Crystal; Space group; Case; measured; Theory; Remark; Electron effective mass [m_e]
SnSe; Cmcm; -1% uniaxial strain along [100]; -; vdW-DF-C09; doubtful: the gap is so narrow that the bands may be inverted; 0.19
Cd2MgO6Zn3; Cm; under biaxial strain of +3.6% in the (100) plane, other dimensions fixed; -; DFT (LDA); -; 0.09
S5Se3Zn8; P3m1; -; -; DFT-PBEsol; -; 0.14
monoclinic MoO4Rb2; -; uniaxial strain ∥ [100]: +0.75%; -; DFT-PBE; doubtful; 2.19
O2Sn; P3_221; -; O2Sn (P42/mnm): electron mass = 0.3 m_e (density-of-states); DFT-PBEsol; -; 0.36
O4SiTi; F-43m; +2.4% shear, axes [110] and [001]; -; DFT-r2SCAN; doubtful; 4.09
Ge3Hf3N8; P-6; under biaxial strain of -1% in the (0001) plane; -; DFT-r2SCAN; -; 0.33
AlCu2GaO4; P-3m1; using the Cu2InAlO4 cell parameters; -; WC; -; 0.46
H2SeSn2; C2/m; -; -; rev-vdW-DF2; -; 0.29
N8Si3Zr3; R3; -; -; DFT-PBE; -; 1.04
Hf3O10Ti2; I4/mmm; -; -; DFT-PBEsol; doubtful; 1.17
MgO4SnZn; Imma; under 1.5 GPa; -; DFT-PBEsol; -; 0.28
In3GaAl2N6; P3m1; -; -; DFT-PBEsol; -; 0.11
GeHf2O8Zr; P2; -; -; DFT-r2SCAN; -; 1.20
3R-MoSe2; -; under biaxial strain of -0.75% in the (0001) plane; MoSe2 (P63/mmc): electron mass = 0.8 m_e (monolayer); PBE+D3(BJ); -; 0.52
GaInO6Y2; R3; under 12 GPa; -; DFT-PBEsol; -; 0.36
AlGa2In3P6; Cm; -; -; DFT-r2SCAN; -; 0.13
MoS2Se2W; P3m1; under 1.5 GPa; -; WC; -; 0.50
TiWO5; I4mm; -; -; DFT (LDA); doubtful; 0.35
TiSiC2; P3m1; +2.4% biaxial strain in the (0001) plane; -; RPBE; -; 0.31
GeSSe; Pc; -; -; DFT-PBE; -; 0.65
AlNbO4; P-4m2; -; -; DFT-r2SCAN; doubtful; 0.77
InGa2PAs2; Imm2; -; -; DFT-PBEsol; doubtful: the gap is so narrow that the bands may be inverted; 0.03
B4N3P; Pmm2; -; -; DFT (LDA); -; 0.29